Compound, Symmetry, Functional, Volume [Å^3/atom]
TiGeSi, #43, DFT (r2SCAN), 14.9